{"formula": "Sr2Pd3Si2", "sg": "C2/m", "xc": "r2SCAN", "resistivity–mean free path product along the worst axis [×10⁻¹⁶ Ω m²]": 296}